1. monoclinic HfO2(-111) hydroxylated to 2.3 bridged and 2.3 terminal OH groups/nm², surface Hf atom (bonded to 6 O, and to F of the adsorbate; 1.5 Å below the adsorbate-free surface's top heavy atom; one of 2 alike) beside reacted F2 (split into 2 × F (on Hf)), coverage 0.76 × 10¹⁴ cm⁻²: r2SCAN ΔSCF on r2SCAN+rVV10 geometries (remark: its lab check passed, but had no case like this; its calibration, in a metal, may not carry over; other products may be lower; less sure for a transition metal in a compound) Hf 4f7/2 core-electron binding energy (CEBE) from the adsorbate-free substrate's vacuum level on a scale anchored to one measured line 21.43 eV